Calculated properties

With DFT (r2SCAN), we obtain for indium β-alumina (InAl11O17) (at 300 kelvin) a κL along a in a single 100 nm grain of 6.8 W/m-K, a lattice thermal conductivity along the b axis within a single 100 nm grain of 6.8 W/m-K and a κL along c in a single 100 nm grain of 2.9 W/m-K.
Calculations on petedunnite (CaZnSi2O6) (space group C2/c) (at 600 K) with DFT (r2SCAN) yield a κL along a in a single 100 nm grain of 2.1 W/m-K, a lattice thermal conductivity along the b axis within a single 100 nm grain of 1.9 W/m-K and a κL along c in a single 100 nm grain of 4.2 W/m-K.
Calculations on Cu2SiSe3 (space group Cmc2_1) (at 300 kelvin) with DFT (r2SCAN) yield a κL along a in a single 100 nm grain of 1.7 W/m-K, a lattice thermal conductivity along the b axis within a single 100 nm grain of 1.7 W/m-K and a κL along c in a single 100 nm grain of 2.0 W/m-K.
With r²SCAN+U, we obtain for sarcopside-type trinickel bis(orthophosphate) (at 600 kelvin) a κL along a in a single 100 nm grain of 2.8 W/m-K, a lattice thermal conductivity along the b axis within a single 100 nm grain of 3.9 W/m-K and a κL along c in a single 100 nm grain of 3.1 W/m-K.
With r²SCAN+rVV10, we obtain for BaSrMgAs2 (space group Cmc2_1) (at 600 kelvin) a κL along a in a single 100 nm grain of 1.3 W/m-K, a lattice thermal conductivity along the b axis within a single 100 nm grain of 0.71 W/m-K and a κL along c in a single 100 nm grain of 1.0 W/m-K.
With r²SCAN+rVV10, we obtain for CrTeS (space group P3m1) (at 300 kelvin) (remark: metallic, and in good metals electrons carry most of the heat; the lattice part leaves out scattering by electrons, so may be too high) a κL along a in a single 100 nm grain of 4.9 W/m-K, a lattice thermal conductivity along the b axis within a single 100 nm grain of 4.9 W/m-K and a κL along c in a single 100 nm grain of 0.66 W/m-K.
Calculations on Tm(SO4)(OH) (space group P2_1/c) (at 600 kelvin) with DFT (r2SCAN) yield a κL along a in a single 100 nm grain of 1.2 W/m-K, a lattice thermal conductivity along the b axis within a single 100 nm grain of 1.0 W/m-K and a κL along c in a single 100 nm grain of 1.2 W/m-K.
Calculations on Gd2O2Te (gadolinium oxytelluride) (space group I4/mmm) (at 300 kelvin) with DFT (r2SCAN) yield a κL along a in a single 100 nm grain of 5.5 W/m-K, a lattice thermal conductivity along the b axis within a single 100 nm grain of 5.5 W/m-K and a κL along c in a single 100 nm grain of 1.2 W/m-K.
With r²SCAN+rVV10, we obtain for CdIn2GeAs4 (space group I-42m) (at 600 kelvin) a κL along a in a single 100 nm grain of 2.2 W/m-K, a lattice thermal conductivity along the b axis within a single 100 nm grain of 2.2 W/m-K and a κL along c in a single 100 nm grain of 2.0 W/m-K.
Calculations on BaSr3Si2 (space group Pmc21) (at 300 K) with DFT (r2SCAN) yield a κL along a in a single 100 nm grain of 0.93 W/m-K, a lattice thermal conductivity along the b axis within a single 100 nm grain of 0.80 W/m-K and a κL along c in a single 100 nm grain of 0.80 W/m-K.
Calculations on Tb3FeGaS7 (space group P6_3) (at 300 kelvin) with DFT (r2SCAN) yield a κL along a in a single 100 nm grain of 0.60 W/m-K, a lattice thermal conductivity along the b axis within a single 100 nm grain of 0.60 W/m-K and a κL along c in a single 100 nm grain of 0.91 W/m-K.
With DFT (r2SCAN), we obtain for davidlloydite (Zn3(AsO4)2·4H2O) (at 300 kelvin) a κL along a in a single 100 nm grain of 2.0 W/m-K, a lattice thermal conductivity along the b axis within a single 100 nm grain of 2.9 W/m-K and a κL along c in a single 100 nm grain of 2.4 W/m-K.